rhombohedral YOF (R-3m), P on Y's site / HSE06 hybrid DFT / nearest-neighbour P–O distance, charge state +2: 1.54 Å / off-centre displacement of the P atom at charge +2: 0.89 Å / nearest-neighbour P–O distance, charge state 0: 1.65 Å / off-centre displacement of the P atom at charge 0: 0.57 Å